First-principles data

Calculations on a neutral S vacancy in Ag2CdGeS4 [Pmn21] with hybrid DFT (HSE06) yield a change in total supercell magnetisation on introducing a vacancy of 0.00 μ_B.